When a tetragonal PbTiO3(001) thin film (space group P4mm) with copper (001) top and bottom electrodes shorted together (film of 16 cation layers, bottom termination TiO2, top termination PbO, face-centred cubic Cu electrodes matched to the film lattice, ideal abrupt interfaces, single-domain, P directed away from the bottom interface) is calculated with r²SCAN+rVV10 (remark: not checked against measurements), the mean out-of-plane polar cation-anion offset in the bulk is 0.41 Å.
When an ordered monolayer of the sulfonic acid C12H26O3S (R-SO3H → RSO3* + H*, R = dodecyl, H* on a surface anion) on bare α-Al2O3(1-102) (4.11 molecules per nm², 1 per cell) is calculated with BEEF-vdW on rev-vdW-DF2 geometries (remark: this kind of calculation missed its lab check; such changes were mostly too negative), the change in work function on coating (the step in the vacuum level, with no band bending) is -1.11 eV.
We ran PBEsol on cleavage fracture along a (110) sheet of H_i defects in Fe [Im-3m] (Γ_H = 4.55 nm⁻² (1 per 4 primitive 2D cells), cell charge q = 0, cleaved between atomic planes spaced by 1.97 Å) and found that its rigid separation energy (at a rigid opening of 0.25 Å) is 0.444 J/m², its rigid separation energy (at a rigid opening of 0.45 Å) is 1.148 J/m², its rigid separation energy (at a rigid opening of 0.53 Å) is 1.457 J/m², its rigid separation energy (at a rigid opening of 0.65 Å) is 1.920 J/m², its rigid separation energy (at a rigid opening of 0.9 Å) is 2.805 J/m² and its rigid separation energy (at a rigid opening of 1.4 Å) is 4.044 J/m².
When the conversion of gas-phase Ru(PF3)5 to solid elemental ruthenium and 5 equiv of PF3 gas is calculated with r²SCAN+rVV10//rev-vdW-DF2 (remark: this method missed its lab check, putting depositions too far uphill), the reaction free energy with each gas at 1 bar (200 °C) is 0.03 eV.
We ran ωB97X-D3(BJ) on gaseous Hf(CH3)2F2 and found that its dipole moment is 1.33 D.
We ran DD-r²SCAN on a complex of substitutional C on the Si site and substitutional Ga on the Si site (C_Si–Ga_Si) in alpha-quartz SiO2 [P3_221] (lowest-energy configuration for each charge state) (remark: not checked against measurements) and found that its lowest principal value of the elastic dipole (positive if it expands the crystal) (charge -1, Fermi level at the valence band top) is -7.3 eV, its middle principal value of the elastic dipole (positive if it expands the crystal) (charge -1, Fermi level at the valence band top) is -5.3 eV and its highest principal value of the elastic dipole (positive if it expands the crystal) (charge -1, Fermi level at the valence band top) is 0.6 eV.
When the P–vacancy pair (P_Ge–V_Ge) in diamond-cubic Ge (M_tot = 1 μ_B at q = 0, M_tot = 0 μ_B at q = -1) is calculated with HSE06 (remark: the spin is unsure; depends on the cell's size; from an extrapolated curve; such barriers missed their lab check, and real ones can be far lower), the classical capture barrier from the configuration-coordinate curves (hole capture at charge -1) is 0.05 eV.
When the aqueous cleavage of the Sn-O bond of Sn(CH3)2(OH)-OSn(OH)2CH3 (a cluster model of a tin-oxo resist) by H2O2 (keeping its O-O bond) (3 extra explicit H2O, [etchant] = 1 M, incoming ligand coordinates to the metal first) is calculated with ωB97M-V/SMD//B3LYP-D4 (remark: this method missed its lab check; rough, as its top isn't a saddle; the metal has fewer neighbors than in many solids, so may react far more easily than its film; the metal may hold too few waters; ωB97M-V's barriers on metals are below measured ones; forms with a further bridge, which can be much lower, were left out), the gas-phase electronic part of the Gibbs energy barrier at 25 °C is 20.9 kJ/mol, the continuum solvation part of the Gibbs energy barrier at 25 °C is 3.9 kJ/mol, the zero-point part of the Gibbs energy barrier at 25 °C is -2.1 kJ/mol, the thermal enthalpy part of the Gibbs energy barrier at 25 °C is -0.8 kJ/mol and the entropic (-TΔS) part of the Gibbs energy barrier at 25 °C is 0.2 kJ/mol.
When an ordered monolayer of the alcohol C10H5F17O (R-OH → RO* + H*, R = 1H,1H,2H,2H-perfluorodecyl, H* on a surface anion) on uncovered β-Ga2O3 (010) surface (1.46 molecules/nm², 1 per cell) is calculated with rev-vdW-DF2 (remark: includes a rearrangement of the surface), the number of gauche bonds in the tails is 0 per cell, the mean number of bonds to the surface is 1 per molecule and the bond length from the molecule's O to the surface's Ga is 1.84 Å.
We ran r²SCAN on a complex of Ga at a substitutional site and Ga at a substitutional site (Ga_Si–Ga_Si) in Si-I (M_tot = 1 μ_B at q = -1, M_tot = 0 μ_B at q = -2) (remark: the pair isn't bound at some charges) and found that its mass-weighted displacement ΔQ between the charge states (-1/-2) is 1.51 amu^½ Å and its largest displacement of an atom between the charge states (-1/-2) is 0.09 Å.
When a 180°-rotated ZnI2 homobilayer of CdI2 type in the AbC AcB stacking (stacking order: bottom → top, anions: uppercase) is calculated with HSE06 on r²SCAN+rVV10 geometries (remark: not checked against measurements), the calculated band gap is 2.9 eV.
When an MFM capacitor at V = 0 (film: Pca21 Hf0.5Zr0.5O2 (001), both electrodes: Mo (110)) (8 cation planes thick, ordered alloy, bcc Mo strained to fit the film, abrupt single-domain model, polarization counted from cubic fluorite, with V in place of all the outermost cations and 1/2 O added for each outermost cation at its top interface, polarized toward the top interface) is calculated with r²SCAN+rVV10 (remark: not checked against measurements; sensitive to spin), the shift of the top interface's electron barrier from the stoichiometric interface's is 0.82 eV.